First-principles data

| formula | method | remark | result | measured |
|---|---|---|---|---|
| CuBr (100) deposited on BeTe (100), fit 2 | HSE | not checked against measurements | valence-band edge of CuBr above that of BeTe -0.14 eV; conduction-band edge of CuBr above that of BeTe -0.34 eV | - |
| P63mc CdSe(11-20) on P-31m CaSb2O6(10-12) | r2SCAN+rVV10 with HSE06 band edges | - | valence-band edge of CdSe above that of CaSb$_{2}$O$_{6}$ 2.83 eV; conduction-band edge of CdSe above that of CaSb$_{2}$O$_{6}$ -0.52 eV | - |
| AlInAs$_{2}$ (112) [zincblende (110)] deposited on InGaP$_{2}$ (112) [zincblende (110)], fit 2 | r2SCAN+rVV10 | not checked against measurements | valence-band edge of AlInAs$_{2}$ above that of InGaP$_{2}$ 0.23 eV; conduction-band edge of AlInAs$_{2}$ above that of InGaP$_{2}$ -0.02 eV | - |
| SrZnF$_{4}$ (001) deposited on MoO$_{3}$ (100) | r2SCAN+rVV10 with HSE06 band edges | - | valence-band edge of SrZnF$_{4}$ above that of MoO$_{3}$ -0.34 eV; conduction-band edge of SrZnF$_{4}$ above that of MoO$_{3}$ 4.11 eV | - |
| ZnGeAs$_{2}$ (110) deposited on YNiBi (110) | r2SCAN+rVV10 with HSE06 band edges | - | valence-band edge of ZnGeAs$_{2}$ above that of YNiBi -0.31 eV; conduction-band edge of ZnGeAs$_{2}$ above that of YNiBi 0.49 eV | - |
| P-4m2 AlGaAs2(001) [zincblende (100)] on F-43m GaAs(100), fit 2 | r2SCAN+rVV10 | not checked against measurements | valence-band edge of AlGaAs$_{2}$ above that of GaAs -0.26 eV; conduction-band edge of AlGaAs$_{2}$ above that of GaAs 0.19 eV | the interface of GaAs with Ga0.5Al0.5As: valence band offset 210 meV (GaAs's edge is the higher, deduced from modulation-doped p-channel heterojunction) |
| PbZrO$_{3}$ (100) deposited on RbCl (110) | r2SCAN+rVV10 with HSE06 band edges | - | valence-band edge of PbZrO$_{3}$ above that of RbCl 1.38 eV; conduction-band edge of PbZrO$_{3}$ above that of RbCl -1.38 eV | - |
| InGaN$_{2}$ (100) [wurtzite (11-20)] deposited on monoclinic Al$_{2}$O$_{3}$ (100) | r2SCAN+rVV10 with HSE06 band edges | - | valence-band edge of InGaN$_{2}$ above that of Al$_{2}$O$_{3}$ 1.47 eV; conduction-band edge of InGaN$_{2}$ above that of Al$_{2}$O$_{3}$ -3.58 eV | - |